Calculated properties

At the PBEsol level, YNb27V26C54 [P-3m1] shows a mass per unit volume of 7.02 g/cc, an energy relative to competing phases of 99 meV/atom and a DOS at the Fermi level of 0.46 per eV per atom.
According to r2SCAN+rVV10, Li2HgCl4 [Cmmm] has a mass per unit volume of 4.11 g/cc, an energy relative to competing phases of 37 meV/atom and a cohesive energy Ec of 2.86 eV per atom.
At the r2SCAN level, Nb5Si3 [I4/mcm] shows a mass per unit volume of 7.07 g/cc, an energy relative to competing phases of -61 meV/atom, a cohesive energy Ec of 6.51 eV per atom and a DOS at the Fermi level of 0.37 per eV per atom. Experiment gives it a density of 7.16 g/cm³.
According to r2SCAN+rVV10, K2ZrGe2O7 [C2/c] has a mass per unit volume of 4.15 g/cc, an energy relative to competing phases of -37 meV/atom and a cohesive energy Ec of 5.46 eV per atom.
At the r2SCAN+rVV10 level, Cs2AgTaTe4 [Fddd] shows a mass per unit volume of 5.49 g/cc, an energy relative to competing phases of -1 meV/atom and a cohesive energy Ec of 3.67 eV per atom.
According to r2SCAN, Th2Nb2C3 [C2/m] has a mass per unit volume of 9.48 g/cc, a cohesive energy Ec of 7.26 eV per atom and a DOS at the Fermi level of 0.37 per eV per atom.
According to r2SCAN, Ti6Ge5 [Ibam] has a mass per unit volume of 6.19 g/cc, an energy relative to competing phases of 15 meV/atom, a cohesive energy Ec of 5.02 eV per atom and a DOS at the Fermi level of 0.84 per eV per atom.
At the r2SCAN level, Sr3Bi2O6 [R-3] shows a mass per unit volume of 6.41 g/cc, an energy relative to competing phases of 54 meV/atom and a cohesive energy Ec of 4.68 eV per atom.
At the r2SCAN level, Sr2Pt [Pnma] shows a mass per unit volume of 5.32 g/cc, an energy relative to competing phases of 33 meV/atom, a cohesive energy Ec of 3.77 eV per atom and a DOS at the Fermi level of 0.30 per eV per atom.
At the r2SCAN level, Ba4Nb12O19 [I4/mmm] shows a mass per unit volume of 6.83 g/cc, an energy relative to competing phases of 51 meV/atom, a cohesive energy Ec of 6.64 eV per atom and a DOS at the Fermi level of 0.25 per eV per atom.
At the r2SCAN+rVV10 level, Rb15LiAg8Tb8Cl48 [Fmm2] shows a mass per unit volume of 3.61 g/cc and an energy relative to competing phases of 41 meV/atom.
At the r2SCAN level, MnZnSb [P21/m] shows a mass per unit volume of 7.09 g/cc, an energy relative to competing phases of 38 meV/atom and a DOS at the Fermi level of 0.40 per eV per atom. In the lab, MnZnSb (ZrSiSe type, P4/nmm) shows a density of 7.11 g/cm³ (refined occupancies Mn 0.889, Zn 0.942, X-ray diffraction).
At the r2SCAN level, MgTi3V2Si2O16 [P-4] shows a mass per unit volume of 1.86 g/cc, an energy relative to competing phases of 83 meV/atom and a cohesive energy Ec of 6.23 eV per atom.
At the r2SCAN level, Zr5Pb4 [P63/mcm] shows a mass per unit volume of 10.15 g/cc, an energy relative to competing phases of -25 meV/atom, a cohesive energy Ec of 4.80 eV per atom and a DOS at the Fermi level of 0.49 per eV per atom.
According to r2SCAN+rVV10, V2Mo2O11 [P1] has a mass per unit volume of 4.08 g/cc, an energy relative to competing phases of 22 meV/atom and a cohesive energy Ec of 5.81 eV per atom.
According to r2SCAN, RuTaO4 [I41md] has a mass per unit volume of 8.54 g/cc, an energy relative to competing phases of 33 meV/atom, a cohesive energy Ec of 6.49 eV per atom and a DOS at the Fermi level of 0.08 per eV per atom.
According to LDA, Pt3AgB [P-62m] has a mass per unit volume of 17.09 g/cc, an energy relative to competing phases of -41 meV/atom and a DOS at the Fermi level of 0.36 per eV per atom.
At the r2SCAN level, Ti3MoN4 [Cmmm] shows a mass per unit volume of 6.38 g/cc, an energy relative to competing phases of 64 meV/atom, a cohesive energy Ec of 6.38 eV per atom and a DOS at the Fermi level of 0.40 per eV per atom.
At the r2SCAN level, Ba6RuO8 [I4/mmm] shows a mass per unit volume of 6.28 g/cc, an energy relative to competing phases of 1 meV/atom, a cohesive energy Ec of 5.29 eV per atom and a DOS at the Fermi level of 0.10 per eV per atom.
At the r2SCAN level, Ga2O3 [Pbcn] shows a mass per unit volume of 6.63 g/cc, an energy relative to competing phases of 77 meV/atom and a cohesive energy Ec of 4.85 eV per atom. In the lab, Ga2O3 (corundum, R-3c) shows a density of 6.44 g/cm³ (calculated from unit cell). In the lab, Ga2O3 (β, monoclinic, C2/m) shows a cohesive energy of 4.9031 eV per atom (0 K).
According to r2SCAN, PdAg2S [Cmcm] has a mass per unit volume of 8.46 g/cc, an energy relative to competing phases of 38 meV/atom, a cohesive energy Ec of 3.39 eV per atom and a DOS at the Fermi level of 0.10 per eV per atom.
According to r2SCAN, half-Heusler LuAuSn has a mass per unit volume of 11.28 g/cc, an energy relative to competing phases of -162 meV/atom and a cohesive energy Ec of 4.52 eV per atom.
At the r2SCAN level, BaCu2SiS4 [I-42m] shows a mass per unit volume of 4.20 g/cc, an energy relative to competing phases of 59 meV/atom and a cohesive energy Ec of 4.33 eV per atom.
According to r2SCAN, Y3Pd8Si8 [P4/mmm] has a mass per unit volume of 6.66 g/cc, an energy relative to competing phases of 80 meV/atom, a cohesive energy Ec of 5.14 eV per atom and a DOS at the Fermi level of 0.51 per eV per atom.